Computed values

| formula | space group | method | bulk modulus [GPa] |
|---|---|---|---|
| GdLa3O | Pm-3m, No. 221 | r2SCAN meta-GGA | 48 |
| Fe2HoCaO6 | Pmn21, No. 31 | r2SCAN meta-GGA | 176 |